compound; case; functional; remark; +1/0 CTL referenced to the 4H-SiC VBM [eV]; E_CBM − ε(+1/0) in 4H-SiC [eV]; Et − Ev (+1/0), a-SiO2 [eV]; (+1/0) charge transition level below the CBM of amorphous SiO2 [eV]
interstitially incorporated H close to where the SiO2 film meets the 4H-SiC(11-20) substrate; amorphous SiO2 layer, 1.8 Å away from interface 1, bonded to 1 oxygen atom(s) when the charge is +1 and 1 when it is -1; HSE06 hybrid DFT; "one site in one model; a metastable level; its rebonding leaves an atom further out short of a bond; the defect moves or rebonds away from this site; the H stays a proton, with its electrons on the stack's own atoms; its depth differs with its charge; this method missed its lab check"; 2.24; 0.90; 4.61; 2.87